According to r²SCAN+U, CaYMn₂O₆ (Pmn2₁, no. 31) has a shear modulus G of 78.2 GPa, a Young's modulus (Y) of 206 GPa, a Poisson's ratio ν of 0.32, a density of 5.15 g/cm³, a bulk modulus B of 187 GPa and a universal anisotropy index (5G_V/GR + KV/KR − 6) of 0.40.